DFT results

Formula	Space group	Case	Theory	Remark	(0/-1) charge transition level above the VBM [eV]	Pressure coefficient of the (0/-1) transition level relative to the valence band maximum [meV/GPa]	Pressure coefficient of E$_C$ − ε(0/-1) [meV/GPa]
InGaZnO$_4$	P2/m, No. 10	F–Al complex (F$_{\mathrm{i}}$–Al$_{\mathrm{Ga}}$), ordered-cation model, ground-state structure for each q	HSE06	not checked against measurements	1.01	-22	45